At the HSE06 ΔSCF on r²SCAN+rVV10 geometries level, a C atom (in C6H18N3O3Sn; bonded to 2 H, N and O) of the adsorbed product of the step O-Sn(NMe2)3* + O3 → O-Sn(NMe2)2(NMeCH2-OOOH)* (earlier: Sn(NMe2)4 binds at O-H and loses NMe2 as HNMe2) on OH-terminated α-cristobalite SiO₂(101) bearing 4.9 single Si–OH groups per square nanometer (coverage 0.61 per nm²) (remark: its lab check passed, but had no case like this; the product may have lower forms) shows a BE(C 1s) relative to E_vac of the surface prior to adsorption (single-line experimental calibration) of 293.29 eV.